RuTmB2 (space group Pnma, no. 62) | r2SCAN | quadrupole coupling size (B): 0.344 MHz | highest NQR line (B): 0.186 MHz
PdBaTe (space group P6_3/mmc, no. 194) | HSE06 | calculated least direct gap: 0.83 eV | calculated band gap with spin-orbit coupling: 0.55 eV | calculated least direct gap with spin-orbit coupling: 0.74 eV
Mg3(BO3)2 (space group R-3c) | r2SCAN | density: 3.12 g/cm³; vs expt.: Mg3(BO3)2 (kotoite, Pnnm): density = 3.1 g/cm³ (natural mineral)
Pb2BaBr6 (space group P-31m, no. 162) | r2SCAN+rVV10 shifted to the HSE06 gap | onset of direct absorption at 1 per μm: 4.42 eV | calculated onset above band gap: 0.35 eV | onset of direct absorption at 10 per μm: 4.68 eV | direct absorption at 589 nm: 0.00 per μm | efficiency of an ideal solar cell 0.5 μm thick by direct absorption: 0.0 %